Simulation summary

TiHf2S3Se2Te [Cm] / optB88-vdW (remark: doubtful: it includes the strain energy of another functional's geometry) / excess enthalpy over a mechanical mixture of Cm Hf3S3Se2Te and Cm Ti3S3Se2Te: 24.46 meV per atom